According to PBE, TiPt2NiSi4 (Pm) has a cell length a of 5.514 Å, a b of 3.507 Å, a lattice parameter c of 6.122 Å, a crystal density of 8.542 g/cc, an average nearest-neighbor distance of 2.417 Å and a β (conventional cell) of 90.16 degrees.
According to r2SCAN, SrV4O8 (C2/m, no. 12) has a highest spin moment of any atom of 1.730 Bohr magnetons.